Calculated properties

Q: What does r2SCAN with spin–orbit coupling give for Co3 Mo1 Ti4 [P4/mmm, tetragonal]?
A: The magnetic anisotropy constant is 0.068 MJ/m³ and the magnetic anisotropy energy is 0.016 meV per magnetic atom.

Task: estimate the DFT (r2SCAN) result for Cr2 S8 Tl1 V3 [Cm, monoclinic].
Answer: Curie temperature 148 K, mean field temperature 365 K, Curie Weiss temperature 142 K and magnon bandwidth 224 meV

Q: What does DFT (r2SCAN) give for Au-197 Moessbauer spectrometry of Au1 Cu3 Sn1 [P213, cubic]?
A: The quadrupole splitting (Au) is -0.17 mm/s, the field gradient Vzz (Au) is -1.64 ×10²¹ V/m² and the field gradient's asymmetry (Au) is 0.00.

Q: What does r2SCAN with spin–orbit coupling give for Mn2 Ni1 Pt9 [P4/mmm, tetragonal]?
A: The magnetic anisotropy constant is -1.64 MJ/m³ and the magnetic anisotropy energy is -0.60 meV per magnetic atom.